AlIn₅N₃P₃ (P3m1), neutral F interstitial defect, 36-atom supercell, elemental reference states by SG4 (remark: doubtful: it includes the strain energy of another functional's geometry) -> defect formation enthalpy ΔH_f -1.82 eV
Al₂BAs₃(010) slab (Imm2), 11.4 Å thick film by MS-B86bl (remark: doubtful: it includes the strain energy of another functional's geometry) -> specific surface energy 0.96 J m-2
Pt2AuZn7 (P3m1), (11-20) surface, 8.5 Å film by r2SCAN meta-GGA -> specific surface energy 0.96 J m-2
Sc₃Te (Cmcm) by DFT (PBEsol) -> mean atomic volume 22.8 Å^3/atom
Rb2TeBr6 (I4/m) by r2SCAN meta-GGA -> calculated E_g^dir 2.504 eV
CrNaK₂F₆(110) slab (Fm3̄m), 5.8 Å thick film by HISS -> calculated band gap 6.42 eV
Ni₄Co₃V(100) slab (I4/mmm), 5.2 Å thick film by r2SCAN meta-GGA (remark: doubtful: the cells may be in different spin or electronic states, so their differences needn't come from the stated change) -> specific surface energy 2.67 J m-2
GaCuZrGe (P4/nmm), neutral H interstitial defect, 32-atom supercell by r2SCAN meta-GGA -> electronic DOS in a window of about ±0.4 eV centered on the Fermi energy 0.425 states/eV per atom